Computed values

compound  symmetry  functional  result
TaSe2  R-3m, no. 166  r2SCAN+rVV10  rms displacement along one axis at 0 K (Ta) 0.032 Å; rms displacement along one axis at 0 K (Se) 0.038 Å
orthorhombic Y3Ge5  -  r2SCAN  rms displacement along one axis at 0 K (Y) 0.039 Å; rms displacement along one axis at 0 K (Ge) 0.045 Å
Rb3PbCl5  Pnma, no. 62  r2SCAN+rVV10  rms displacement along one axis at 0 K (Rb) 0.055 Å; rms displacement along one axis at 0 K (Pb) 0.041 Å; rms displacement along one axis at 0 K (Cl) 0.067 Å
BiRhSe  P213  r2SCAN  rms displacement along one axis at 0 K (Bi) 0.029 Å; rms displacement along one axis at 0 K (Rh) 0.033 Å; rms displacement along one axis at 0 K (Se) 0.037 Å
CaMg2ZnF8  Cmmm, no. 65  r2SCAN  rms displacement along one axis at 0 K (Ca) 0.048 Å; rms displacement along one axis at 0 K (Mg) 0.052 Å; rms displacement along one axis at 0 K (Zn) 0.042 Å; rms displacement along one axis at 0 K (F) 0.064 Å
Y3VO6  R-3, no. 148  r2SCAN+U  rms displacement along one axis at 0 K (Y) 0.034 Å; rms displacement along one axis at 0 K (V) 0.038 Å; rms displacement along one axis at 0 K (O) 0.056 Å
PdAs2  C2/c, no. 15  r2SCAN  rms displacement along one axis at 0 K (Pd) 0.037 Å; rms displacement along one axis at 0 K (As) 0.038 Å
Cu2F5  C2/c, no. 15  r2SCAN  rms displacement along one axis at 0 K (Cu) 0.039 Å; rms displacement along one axis at 0 K (F) 0.062 Å